DFT results

formula; system; theory; remark; result
a single Mo adatom on Au(100); -; r2SCAN+rVV10; "this method missed its lab check on metal adatoms; functionals disagree on its spin; one such structure, met by chance"; adsorption energy vs. the gas-phase atom in the incorporated or restructured geometry -3.845 eV
isolated In adatom on the bare TiN(100) surface; unreacted with the surface; r2SCAN+rVV10; this method missed its lab check; binding energy relative to the free atom (positive = bound) 1.92 eV